First-principles data

With HSE06 hybrid DFT, we obtain for a Ge atom (bonded to 3 Si at 2.40 to 2.67 Å and 1 Ge at 2.52 Å; 2.1 Å from the defect's centre; 6.0 Å into the Si0.5Ge0.5 from the interface) at a Ge vacancy (charge -2; 4.9 Å into the Si0.5Ge0.5 from the interface) in a stack of Si0.5Ge0.5 biaxially strained to match the underlying Si(001) substrate (remark: one small model of the interface) an intrinsic-atomic-orbital (IAO) charge of Ge (ground state) of -0.16 e.
With HSE06 hybrid DFT, we obtain for a Ge atom (bonded to 3 Ge at 2.46 to 2.51 Å; 0.0 Å from the defect's centre; 2.0 Å into the Ge from the interface) at a Ge dangling bond (backed by three Ge) (charge -1; 2.0 Å into the Ge from the interface) in a stack of GeO2 on Ge(001) (model 2) (remark: one small model of the interface) an intrinsic-atomic-orbital (IAO) charge of Ge (ground state) of -0.16 e.